Ru-Sn compound RuSn2 [I4/mcm, No. 140]; DFT (r2SCAN); DOS within ~0.4 eV of EF: 0.598 states/eV per atom; highest Γ-point phonon frequency of the simulation cell: 229.2 cm^-1
Ni2MoWGe4Si4 [C222]; hybrid DFT (HSE06); DOS within ~0.4 eV of EF: 0.401 states/eV per atom
Sb6GaP3As4 [R3m, No. 160], using the In6GaP3As4 cell parameters; DFT (PBEsol); DOS within ~0.4 eV of EF: 0.450 states/eV per atom
Y4Ti4Si3Ge [I4mm]; DFT (PBEsol); DOS within ~0.4 eV of EF: 1.084 states/eV per atom
Zr-In-Al compound Zr2InAl [P4/mmm, No. 123]; vdW-DF-cx; DOS within ~0.4 eV of EF: 0.664 states/eV per atom
WSi5C6 [P3m1, No. 156]; vdW-DF3-opt1; DOS within ~0.4 eV of EF: 0.182 states/eV per atom
Ti-Cu compound Ti2Cu [Fmmm, No. 69]; LDA (VWN); DOS within ~0.4 eV of EF: 0.833 states/eV per atom
Sr-Ca-Pt-Au compound SrCaPtAu [C2, No. 5]; DFT (PBEsol); DOS within ~0.4 eV of EF: 0.378 states/eV per atom